[LAK on r²SCAN geometries] InGaZnO₄ (amorphous, low density, 5.24 g/cm³), O atom (neighbours Ga at 1.96 Å (which has 5 O), In at 2.08 Å (5 O), In at 2.14 Å (4 O); 3.33 Å from the defect) at an O vacancy holding one H (charge 0; as H on metal; the missing O was bonded to 2 In and 1 Ga; nearest metals Ga at 2.0 Å, In at 2.3 Å, In at 2.9 Å, Ga at 3.0 Å and In at 3.5 Å) (remark: not checked against measurements; a learned potential made the glass; it may ionize in a larger cell; this form is never the stable one in HSE06): A_iso(¹⁷O) = -50.5 MHz, smallest-magnitude principal value of the ¹⁷O hyperfine tensor = -39.6 MHz, principal ¹⁷O HFCC (middle in magnitude) = -40.2 MHz, largest-magnitude ¹⁷O A-tensor principal component = -71.9 MHz